Crystal & Symmetry & Theory & Volume [Å³ per atom] \\
\hline
orthorhombic Cr2CoGa & Immm & r²SCAN & 12.6 \\
orthorhombic Nb2SeO6 & Imm2 & r²SCAN+rVV10 & 14.8 \\
NiPd4 & P-3m1 & r²SCAN & 14.3 \\
triclinic CuV3O8 & P-1 & r²SCAN & 12.6 \\
Zn5Te3Se2 & I4/mmm & r²SCAN+rVV10 & 25.0 \\
Sc6RuTe2 & P-62m & r²SCAN & 22.1 \\
monoclinic Nb6Si & C2/m & r²SCAN & 17.5 \\
cubic Ni2Pd3B & P4_332 & r²SCAN & 12.4 \\
Sc2Si & P-62m & r²SCAN & 20.3 \\
Ta2ON2 & I4/mmm & r²SCAN & 11.5 \\
tetragonal NaMn2P2 & I4/mmm & r²SCAN & 17.3 \\
monoclinic Nd2Tb4O8(O2) & Cm & r²SCAN & 14.2 \\